First-principles data

At the PBEsol level, cubic MnFeTi$_4$O$_8$ in No. 216 (+2% biaxial (001) strain at constant perpendicular cell length) shows a nearest-neighbor distance averaged over all atoms of 2.011 Å, a shortest Ti nearest-neighbour distance of 2.044 Å and a largest Ti–ligand distance in the first coordination shell of 2.064 Å.
According to PBE, trigonal BaCd$_2$CSe in No. 156 (under biaxial strain of +2% in the (0001) plane) has a mean atomic volume of 25.0 A^3/atom.
At the LDA level, tetragonal WSi2 in I4/mmm (-3.6% biaxial strain in the (001) plane) shows an average DOS within approximately ±0.2 eV of the Fermi level of 0.108 states/eV per atom, a strain energy per atom of 64.48 meV per atom and a mean in-plane stress (negative in compression) of -22.56 GPa.
According to PBE+D3(BJ), trigonal TaW$_3$S$_4$Se$_4$ in No. 156 has an average DOS within approximately ±0.4 eV of the Fermi level of 0.194 states/eV per atom.
At the PET-OMat-S (machine-learned potential) level, orthorhombic ordered Si$_{0.25}$Ge$_{0.75}$O$_2$ in No. 71 (under biaxial strain of -3% in the (001) plane) shows a mean atomic volume of 8.8 A^3/atom.
According to PBE, tetragonal Ba$_3$HfTi$_2$O$_9$ in No. 99 has a mean atomic volume of 13.8 A^3/atom.
At the PBEsol level, monoclinic TaWSe$_4$ in No. 10 shows a computed band-gap energy of 0.00 eV.
According to PBEsol, tetragonal TiWRh$_2$ in No. 123 (under biaxial strain of +1.6% in the (001) plane) has an out-of-plane strain ε$_⊥$ for the (001) orientation of -1.513 %.